Crystal & Case & Theory & Remark & Shortest bond length Hf-O [Å] & Longest bond length Hf-O [Å] \\
\hline
a-HfO2 with OH coverage of 6.7 nm⁻² & surface Hf atom (bonded to 7 O; 2.6 Å below the adsorbate-free surface's top heavy atom) beside intact adsorbed HfCp(NMe2)3, adsorbed at an areal density of 0.84/nm² & r2SCAN+rVV10 & one small patch, and a learned potential made the glass; at best metastable, as a reacted form is lower; a bond of the surface opens & 1.98 & 2.52 \\